First-principles data

Calculations on Mg2La3C (magnesium lanthanum carbide) (P2/m, No. 10) with DFT-PBEsol yield a unit cell dimension a of 5.340 Å, a b-axis lattice constant of 3.556 Å, a c lattice constant of 8.929 Å, a mass density of 4.898 g/cc, a mean nearest-neighbour distance of 2.757 Å and a mean nearest-neighbour (NN) distance of carbon for a coordination number of 6 of 2.586 Å.
Calculations on the point defect Cu_{i}^× in Ba3Hf2MnO9 (barium hafnium manganese oxide) (P-3m1, No. 164) (relative to the pure elements, supercell of 30 atoms) with DFT (r2SCAN) (remark: doubtful: it includes the strain energy of another functional's geometry) yield an energy of formation of 4.33 eV.
With r2SCAN+SOC, we obtain for a (100) slab of K2NaCdF6 (potassium sodium cadmium fluoride) (I4/m, No. 87) (thickness t = 6.0 Å) (remark: doubtful: the average over energy may be far from the value at the Fermi level itself, and can even change the other way) a DOS near EF (about ±0.2 eV) of 1.102 states/eV per atom.
With hybrid DFT (HSE06), we obtain for the point defect Ta_{Ti} in Ni4TiZrHfAs4 (Pm, No. 6) (on 1 of 4 sublattice sites) a DOS near EF (about ±0.4 eV) of 0.247 states/eV per atom.
With DFT (r2SCAN), we obtain for Pd5Y2SiGe (P4mm, No. 99) an atomic volume of 17.4 Å3/atom.
Calculations on Sc4SiTe3 (P2/c) with hybrid DFT (HSE06) yield a DOS near EF (about ±0.4 eV) of 0.356 states/eV per atom.
With DFT (r2SCAN), we obtain for the (11-20) surface of Pt3CuAl6 (P3m1) (4.2 Å film) a γ_surf of 1.50 J/m2.
With DFT (r2SCAN), we obtain for a (11-20) slab of Ba-Pd-Zn-Al compound BaPdZnAl (R3m, No. 160) (thickness t = 8.7 Å) a work function φ of 2.58 eV.
Calculations on the point defect Cl_{S} (site 3 of 3) in La3CuSnS7 (lanthanum copper tin sulfide) (P63, No. 173) (on 1 of 28 sublattice sites) with r2SCAN+D3(BJ)-ATM yield a calculated largest gap near EF of 1.626 eV and a calculated E_LUMO − E_HOMO of 0.000 eV.
Calculations on SrInSn4 (Immm) with DFT (r2SCAN) yield a DOS near EF (about ±0.4 eV) of 0.405 states/eV per atom.
Calculations on Sn substituting for Sb in CaPt5Sb (P-1) (1 in 6) with OFR2 (remark: doubtful: the cells may differ in a second way, such as a distortion that only some of them made, so their differences needn't come from the stated change) yield a DOS near EF (about ±0.4 eV) of 0.626 states/eV per atom.
With PET-OMat-S (machine-learned potential), we obtain for Sc2ZrNiCu2Al3 (Amm2) a compression modulus of 104 GPa.